First-principles data

We ran r2SCAN ΔSCF on r2SCAN+rVV10 geometries on a surface Y atom (bonded to 5 O, and to F of the adsorbate; 0.9 Å below the adsorbate-free surface's top heavy atom; one of 2 alike) beside reacted MoF6 (split into F5Mo (on O and Y) and F (on Y)) on adsorbate-free Y₂O₃(111) in the bixbyite structure (surface coverage 0.52 nm⁻²) (remark: its lab check passed, but had no case like this; its calibration, in a metal, may not carry over; other products may be lower; less sure for a transition metal in a compound) and found that its Y 3d5/2 core-level binding energy (CLBE, from the surface's pre-adsorption vacuum level, aligned to one measured peak) is 161.12 eV.
We ran r2SCAN ΔSCF on r2SCAN+rVV10 geometries on a Y atom (bonded to 15 C, and to O of the surface) of intact adsorbed Y(EtCp)3 on α-cristobalite SiO₂(101) surface with 4.9 single silanol groups per nm² (surface coverage 0.61 nm⁻²) (remark: its lab check passed, but had no case like this; its calibration, in a metal, may not carry over; less sure for a transition metal in a compound) and found that its Y 3d5/2 core-level binding energy (CLBE, from the surface's pre-adsorption vacuum level, aligned to one measured peak) is 162.05 eV.